bare Cu(100), bis(ethylcyclopentadienyl)ruthenium adsorbed on a full inhibitor layer of aniline (bound by aniline → C6H6N* + ½ H2; 3.9 per nm²), 1.01 nm² cell / transition-state theory on r2SCAN+rVV10 (remark: not checked against measurements; crowded by its periodic images; with estimated vibrations) / Arrhenius desorption activation energy of the intact molecule at 250 °C: 0.74 eV / log₁₀ of the Arrhenius prefactor for desorption of the intact molecule, in s⁻¹, at 250 °C: 18.2 / log10 of the molecular desorption rate constant in s⁻¹ at 150 °C: 9.4 / log10 of the molecular desorption rate constant in s⁻¹ at 250 °C: 11.1 / log10 of the molecular desorption rate constant in s⁻¹ at 350 °C: 12.3
clean Ge(100)-p(2×2) with buckled dimers, Si2H6 adsorbed, 1.28 nm² cell / transition-state theory on optB88-vdW//r2SCAN+rVV10 (remark: not checked against measurements) / Arrhenius desorption activation energy of the intact molecule at 250 °C: 0.47 eV / log10 of the molecular desorption rate constant in s⁻¹ at 150 °C: 9.9 / log10 of the molecular desorption rate constant in s⁻¹ at 250 °C: 11.0 / log10 of the molecular desorption rate constant in s⁻¹ at 350 °C: 11.7 / log10 of the molecular desorption rate constant in s⁻¹ at 450 °C: 12.2
clean Co(0001), bis(cyclopentadienyl)dimethylhafnium adsorbed, 0.84 nm² cell / transition-state theory on r2SCAN+rVV10 / Arrhenius desorption activation energy of the intact molecule at 250 °C: 1.29 eV / log₁₀ of the Arrhenius prefactor for desorption of the intact molecule, in s⁻¹, at 250 °C: 18.6 / log10 of the molecular desorption rate constant in s⁻¹ at 150 °C: 3.2 / log10 of the molecular desorption rate constant in s⁻¹ at 250 °C: 6.1 / log10 of the molecular desorption rate constant in s⁻¹ at 350 °C: 8.1 / log10 of the molecular desorption rate constant in s⁻¹ at 450 °C: 9.5
hydroxylated hexagonal La2O3(0001), with 10.0 OH per nm², MoF6 adsorbed, 1.20 nm² cell / transition-state theory on HSE06-D3(BJ)//r2SCAN+rVV10 (remark: not checked against measurements; includes a surface proton's move; the slab has a lower form; the surface has many forms, and lower ones may exist) / Arrhenius desorption activation energy of the intact molecule at 250 °C: 3.51 eV / log10 of the molecular desorption rate constant in s⁻¹ at 150 °C: -23.0 / log10 of the molecular desorption rate constant in s⁻¹ at 250 °C: -15.0 / log10 of the molecular desorption rate constant in s⁻¹ at 350 °C: -9.5 / log10 of the molecular desorption rate constant in s⁻¹ at 450 °C: -5.6
clean Ta(110), tricarbonyl(trimethylenemethane)ruthenium adsorbed, 1.23 nm² cell / transition-state theory on r2SCAN+rVV10 (remark: the adsorbed molecule has a nearly broken bond) / Arrhenius desorption activation energy of the intact molecule at 250 °C: 8.42 eV / log₁₀ of the Arrhenius prefactor for desorption of the intact molecule, in s⁻¹, at 250 °C: 20.3 / log10 of the molecular desorption rate constant in s⁻¹ at 150 °C: -80.0 / log10 of the molecular desorption rate constant in s⁻¹ at 250 °C: -60.8 / log10 of the molecular desorption rate constant in s⁻¹ at 350 °C: -47.8 / log10 of the molecular desorption rate constant in s⁻¹ at 450 °C: -38.4
pristine cubic TaN(100), distorted, (dimethylamino)trimethylsilane adsorbed, 1.54 nm² cell / transition-state theory on optB88-vdW//r2SCAN+rVV10 (remark: not checked against measurements; a structure isn't fully relaxed; its electronic state is in doubt; the ideal slab's distortion is peculiar to this cell) / Arrhenius desorption activation energy of the intact molecule at 250 °C: 1.13 eV / log10 of the molecular desorption rate constant in s⁻¹ at 150 °C: 6.4 / log10 of the molecular desorption rate constant in s⁻¹ at 250 °C: 9.0 / log10 of the molecular desorption rate constant in s⁻¹ at 350 °C: 10.7 / log10 of the molecular desorption rate constant in s⁻¹ at 450 °C: 12.0
hydroxylated rutile SnO2(110), with 4.7 terminal OH and 4.7 bridging OH per nm², MoO2Cl2 adsorbed, 1.29 nm² cell / transition-state theory on ωB97M-V//r2SCAN+rVV10 (remark: not checked against measurements; sensitive to the slab's thickness) / Arrhenius desorption activation energy of the intact molecule at 250 °C: 0.99 eV / log10 of the molecular desorption rate constant in s⁻¹ at 150 °C: 5.9 / log10 of the molecular desorption rate constant in s⁻¹ at 250 °C: 8.2 / log10 of the molecular desorption rate constant in s⁻¹ at 350 °C: 9.7 / log10 of the molecular desorption rate constant in s⁻¹ at 450 °C: 10.7
clean Ru(0001), H2 adsorbed on a full inhibitor layer of pivalic acid (bound by tBuCOOH → C5H9O2* + ½ H2; 3.8 per nm²), 1.57 nm² cell / transition-state theory on r2SCAN+rVV10 (remark: this method missed its lab check on layers' densities and losses; a bond of the adsorbed molecule is much longer than in the gas) / Arrhenius desorption activation energy of the intact molecule at 250 °C: 0.57 eV / log₁₀ of the Arrhenius prefactor for desorption of the intact molecule, in s⁻¹, at 250 °C: 14.9 / log10 of the molecular desorption rate constant in s⁻¹ at 150 °C: 8.1 / log10 of the molecular desorption rate constant in s⁻¹ at 250 °C: 9.4 / log10 of the molecular desorption rate constant in s⁻¹ at 350 °C: 10.3 / log10 of the molecular desorption rate constant in s⁻¹ at 450 °C: 10.9